In2AlAsSe3 in Cm, #8, at 300 kelvin | r²SCAN+rVV10 | median speed (heat carriers along the worst direction): 1.2 km/s | median lifetime (heat carriers along the worst direction): 35 ps